Q: What does r2SCAN+U give for Ba3Cr4AsP8O32 in P1?
A: The crystallographic density Dx is 3.82 g cm⁻³ and the energy relative to competing phases is 69 meV per atom.

Task: estimate the DFT (r2SCAN) result for RuNiCaGe2 in I-4m2.
Answer: crystallographic density Dx 6.69 g cm⁻³, energy relative to competing phases -13 meV per atom, cohesive energy of the solid 4.73 eV per atom and total density of states (TDOS) at EF 0.32 per eV per atom

Q: What does DFT (r2SCAN) give for NdTe3 in Cmcm?
A: The crystallographic density Dx is 6.76 g cm⁻³, the energy relative to competing phases is -19 meV per atom and the total density of states (TDOS) at EF is 0.20 per eV per atom.

Q: What does r2SCAN+rVV10 give for Cu2MgSiTe3S in Cm?
A: The crystallographic density Dx is 4.96 g cm⁻³, the energy relative to competing phases is 87 meV per atom and the cohesive energy of the solid is 3.61 eV per atom.

Task: estimate the r2SCAN+rVV10 result for ZnMg2Se2S in Cmc21.
Answer: crystallographic density Dx 3.56 g cm⁻³, energy relative to competing phases 46 meV per atom and cohesive energy of the solid 3.59 eV per atom

Task: estimate the r2SCAN+rVV10 result for Ga3CuCa4 in Amm2.
Answer: crystallographic density Dx 3.59 g cm⁻³, energy relative to competing phases 34 meV per atom, cohesive energy of the solid 3.16 eV per atom and total density of states (TDOS) at EF 0.52 per eV per atom

Q: What does DFT (r2SCAN) give for NiCoMg in Cmcm?
A: The crystallographic density Dx is 6.00 g cm⁻³, the energy relative to competing phases is 34 meV per atom, the cohesive energy of the solid is 3.76 eV per atom and the total density of states (TDOS) at EF is 0.60 per eV per atom.

Q: What does DFT (r2SCAN) give for GaAgTeSe in Cc?
A: The crystallographic density Dx is 5.76 g cm⁻³, the energy relative to competing phases is 11 meV per atom and the cohesive energy of the solid is 3.06 eV per atom.

Task: estimate the DFT (r2SCAN) result for TiAs2O7 in C2/c.
Answer: crystallographic density Dx 4.07 g cm⁻³, energy relative to competing phases -47 meV per atom and cohesive energy of the solid 4.92 eV per atom

Q: What does DFT (r2SCAN) give for IrCo in P-6m2?
A: The crystallographic density Dx is 16.17 g cm⁻³, the energy relative to competing phases is 11 meV per atom, the cohesive energy of the solid is 5.91 eV per atom and the total density of states (TDOS) at EF is 0.72 per eV per atom.

Measurements on SnZnSrSe4 (orthorhombic) find a density of 5.009 g/cm³ (X-ray density).
Task: estimate the r2SCAN+rVV10 result for SnZnSrSe4 in Ama2.
Answer: crystallographic density Dx 4.99 g cm⁻³, energy relative to competing phases 12 meV per atom and cohesive energy of the solid 3.65 eV per atom

Task: estimate the r2SCAN+rVV10 result for Mg2SnGeP4 in I-4.
Answer: crystallographic density Dx 3.24 g cm⁻³, energy relative to competing phases 11 meV per atom and cohesive energy of the solid 3.56 eV per atom